[r²SCAN+rVV10] Zr3S4Te2 (P-3m1), -1% biaxial strain in the (0001) plane: minimum optical phonon frequency ω_min at the Γ point (imaginary modes negative) = 19.55 cm^-1
[SevenNet-0 (machine-learned potential)] TaTiVN3 (P-6, hexagonal): minimum optical phonon frequency ω_min at the Γ point (imaginary modes negative) = 92.29 cm^-1
[HSE] Rh2CuAl (I4/mmm, tetragonal), in the Pt2CuAl lattice: minimum optical phonon frequency ω_min at the Γ point (imaginary modes negative) = 108.9 cm^-1
[PET-MAD-S 1.6 (machine-learned potential)] Ti6ZnSn2 (P-62m, hexagonal) (remark: doubtful: it relaxed to a cell whose proportions differ from the given one's by over 8%): minimum optical phonon frequency ω_min at the Γ point (imaginary modes negative) = 106.7 cm^-1
[r²SCAN] Ti4C5 (I4/m, tetragonal): minimum optical phonon frequency ω_min at the Γ point (imaginary modes negative) = 257.9 cm^-1
[GGA-PBEsol] KC2S2 (I4/mmm, tetragonal): minimum optical phonon frequency ω_min at the Γ point (imaginary modes negative) = 49.81 cm^-1, one-third of the trace of the high-frequency dielectric tensor = 3.804, directionally averaged long-wavelength refractive index = 1.950, optical anisotropy Δn (n_e − n_o) = -0.500
[PET-OMat-S (machine-learned potential)] RuAl7 (P4/mmm, tetragonal): minimum optical phonon frequency ω_min at the Γ point (imaginary modes negative) = 84.46 cm^-1
[r²SCAN] ZnLaPt2Al2 (P-3m1, trigonal): minimum optical phonon frequency ω_min at the Γ point (imaginary modes negative) = 61.92 cm^-1
[HSE] Hf2Mn (I4/mmm, tetragonal), in the Ta2Mn lattice: minimum optical phonon frequency ω_min at the Γ point (imaginary modes negative) = 117.6 cm^-1
[r²SCAN+D3(BJ)] skippenite (Bi2Se2Te), [1-100]–[11-20] shear strain: +3.6%: minimum optical phonon frequency ω_min at the Γ point (imaginary modes negative) = 40.56 cm^-1
[GGA-PBEsol] BaCuAl3 (I4mm, tetragonal): minimum optical phonon frequency ω_min at the Γ point (imaginary modes negative) = 104.5 cm^-1, ab-plane electron-phonon resistivity at 300 K = 20.39 μΩ-cm, phonon contribution to the c-axis resistivity at 300 K = 29.28 μΩ-cm, electron-phonon coupling constant λ = 0.471, conduction-electron mean free path at 300 K = 6.554 nm
[PET-MAD-S 1.6 (machine-learned potential)] AlGa3S2Se4 (Cm, monoclinic): minimum optical phonon frequency ω_min at the Γ point (imaginary modes negative) = 58.82 cm^-1